According to r2SCAN, MnNi7 (Fm-3m) has a net spin moment of 1.07 Bohr magnetons per atom.
At the r2SCAN level, Fe13Co2 (C2/m) shows a surface energy for the energetically favored orientation and termination of 2.38 J m⁻² and a work function of the most stable termination of the lowest-energy surface of 3.72 eV.
According to r2SCAN, Tl2Ru2O7 (Fd-3m) has a volume of 12.1 Å³/atom.
At the r²SCAN+rVV10 level, SnSiO3 (P2/c) shows a compression modulus of 49 GPa.